[revTPSS] pseudobrookite-type MgTi2O5, (001) facet, slab thickness = 15.0 Å: E_vac − E_VBM = 6.0 eV